compound  symmetry  system  functional  result
monoclinic CeY3Rh4P4  C2  +2% (001) biaxial strain  r²SCAN  longest Rh–X distance (X = first-shell neighbor) 2.391 Å; strain perpendicular to the (001) plane -2.120 %
orthorhombic Rh3Co13  Cmm2  -  PBEsol  longest Rh–X distance (X = first-shell neighbor) 2.636 Å